When C9H11Cu2N15 (space group #2) is calculated with r2SCAN+rVV10, the elastic constant C45 is 2.4 GPa, the elastic constant C46 is -3.8 GPa and the elastic constant C56 is -1.2 GPa.

We ran DFT-r2SCAN on Rh2IrGa8 (space group #12) and found that its elastic constant C44 is 59.4 GPa, its elastic constant C55 is 51.4 GPa, its elastic constant C66 is 45.7 GPa, its elastic constant C15 is -5.0 GPa, its elastic constant C25 is -0.3 GPa and its elastic constant C35 is -14.2 GPa.